Ca2ScBiO6 (space group P21/c), As substituting for Bi, 1 in 4 by r²SCAN => lattice parameter along the a axis 5.528 Å, length of lattice vector b 5.694 Å, cell parameter along the c axis 9.658 Å, average nearest-neighbor distance at the 6-coordinate dopant site 1.878 Å, change in cell volume per atom -3.024 %
Bi2CuO4 (space group P4/ncc) by PBEsol+DMFT (remark: not the ground state) => largest local d moment surviving at long times in the paramagnet 0.808 μ_B, maximum short-time (τ = 0) d-shell moment 0.926 μ_B
monoclinic GaAlIn2P2As2 (space group P2, No. 3) by HSE06 => D_calc 4.628 g/cc, average distance from each atom to its closest neighbor 2.455 Å, lattice parameter along the a axis 5.767 Å, length of lattice vector b 5.770 Å, cell parameter along the c axis 5.803 Å, interaxial angle β in the conventional cell 90.00 deg
rhombohedral Pb2ScLiO6 (space group R3, No. 146), indium incorporated on the lead sublattice (site 1 of 2), with 12.5% indium by HSE06 (remark: doubtful: the cells may be in different spin or electronic states, so their differences needn't come from the stated change) => calculated widest DOS gap near the Fermi level E_F 1.877 eV, calculated electronic gap between occupied and empty levels 0.000 eV